HSE gives ZnHg4Se5 (No. 160) (remark: without spin-orbit coupling) a theoretical band gap of 0.11 eV.